| formula | case | functional | remark | electric quadrupole interaction constant C_Q(⁶⁷Zn) [MHz] |
|---|---|---|---|---|
| low-density amorphous InGaZnO₄ (4.75 g/cm³) | Zn atom (bonded to 4 O; 3.56 Å from the defect) at interstitial H (charge -1; as H on metal; nearest metals Ga at 1.7 Å, In at 2.0 Å, In at 2.4 Å, In at 3.2 Å and Ga at 3.4 Å) | HSE06 on r2SCAN geometries | such values missed their lab check; a learned potential made the glass; usually not the lowest form at this charge | 22.3 |